Calculated properties

According to r²SCAN, K<sub>2</sub>SrP<sub>4</sub>O<sub>12</sub> (I-4, No. 82) has a density of 2.84 g/cm³, an energy above competing phases of -13 meV/atom and a cohesive energy of 5.29 eV/atom. When it is measured, the density is 2.838 g/cm³ (tetragonal, X-ray diffraction).

At the r²SCAN level, YMoO<sub>3</sub> (Pnma, No. 62) shows a density of 6.37 g/cm³, an energy above competing phases of 148 meV/atom and a cohesive energy of 6.46 eV/atom.

At the LDA level, joséite-B (Bi<sub>4</sub>Te<sub>2</sub>S) shows a density of 8.69 g/cm³, an energy above competing phases of 0 meV/atom and a states at Fermi level of 0.02 per eV per atom. Experiment gives Bi4Te2S (R-3m) a density of 8.3 g/cm³ (joseite B, natural mineral).

At the r²SCAN level, hexagonal ditungsten trinitride shows a density of 11.80 g/cm³, an energy above competing phases of 376 meV/atom, a cohesive energy of 6.25 eV/atom and a states at Fermi level of 0.37 per eV per atom.